DFT results

MgGaAlS4 (I-4, no. 82)
functional: r2SCAN meta-GGA
ρ: 2.67 g/cm^3
energy above the lowest-energy combination of other phases: 8 meV per atom
cohesive energy: 4.09 eV/atom

PdSO3 (P2_1/m, no. 11)
functional: vdW-DF3-opt2
ρ: 4.30 g/cm^3
energy above the lowest-energy combination of other phases: 42 meV per atom

RaBiO2I (Cmcm, no. 63)
functional: r2SCAN+rVV10
ρ: 7.53 g/cm^3
energy above the lowest-energy combination of other phases: -103 meV per atom
cohesive energy: 4.28 eV/atom

GaOF (P4_12_12, no. 92)
functional: optB86b-vdW
ρ: 5.09 g/cm^3
energy above the lowest-energy combination of other phases: 10 meV per atom

Sc2CoZn (P4/mmm, no. 123)
functional: r2SCAN meta-GGA
ρ: 5.19 g/cm^3
energy above the lowest-energy combination of other phases: -7 meV per atom
cohesive energy: 3.93 eV/atom
density of states at the Fermi level: 0.51 per eV per atom

Y2IrO6 (P2_12_12_1, no. 19)
functional: r2SCAN meta-GGA
ρ: 6.40 g/cm^3
energy above the lowest-energy combination of other phases: 5 meV per atom
cohesive energy: 6.09 eV/atom

SrCuO2 (Cmcm, no. 63)
functional: r2SCAN+U
ρ: 5.33 g/cm^3
energy above the lowest-energy combination of other phases: -8 meV per atom
experimental value: density 5.32 g/cm³ (single crystal, X-ray density)

BiCuOSe (P4/nmm)
functional: r2SCAN meta-GGA
ρ: 8.81 g/cm^3
energy above the lowest-energy combination of other phases: -8 meV per atom
cohesive energy: 3.61 eV/atom
experimental value: density 8.9 g/cm³ (298 K, theoretical density from cell)